First-principles data

1. TiZr3Ni4 [Pmmm]: DFT-PBEsol average volume per atom 15.2 Å³ per atom